Calculated properties

Calculations on the aqueous cleavage of the Si-O bond of Si(OH)3-OC(O)CH3 (a cluster model of deposited SiO2) by acid hydrolysis with H3O⁺ (3 additional explicit H₂O, etchant at 1 mol L⁻¹, associative reaction path) with PBE0-D3(BJ)/SMD//B3LYP-D4 (remark: this method missed its lab check; probably too high, as the hydronium must stay beside the bond) yield a free energy of the pre-reaction complex with respect to the isolated reactants at 25 °C of 20.9 kJ/mol, a G(TS1) − G(separated reactants) for Si–O formation at 25 °C of 60.3 kJ/mol, a Gibbs energy of the addition intermediate at 25 °C measured from the isolated reactants of 46.2 kJ/mol, a G(TS2) − G(separated reactants) for Si–O bond breaking with H transfer at 25 °C of 49.4 kJ/mol and a ΔG of the product complex vs. separated reactants (25 °C) of 11.5 kJ/mol.
With r2SCAN-D4/SMD//B3LYP-D4, we obtain for aqueous Si-Si hydrolysis in SiGe modeled as the Si(OH)3-Si(SiH3)(GeH3)2 cluster (associative pathway in pure water, 3 extra explicit H2O) (remark: this method missed its lab check) a free energy of the pre-reaction complex with respect to the isolated reactants at 25 °C of -0.1 kJ/mol, a G(TS1) − G(separated reactants) for Si–O formation at 25 °C of 55.7 kJ/mol, a Gibbs energy change from the separated reactants to the first intermediate (adduct) at 25 °C of 46.4 kJ/mol, a relative Gibbs free energy of transition state 2 at 25 °C (Si–Si bond cleavage and H transfer, separated reactants taken as zero) of 71.0 kJ/mol, a free energy of intermediate 2, with the bond cleaved and a new group on the centre, relative to the isolated reactants at 25 °C of 34.8 kJ/mol and a ΔG of the product complex vs. separated reactants (25 °C) of -82.7 kJ/mol.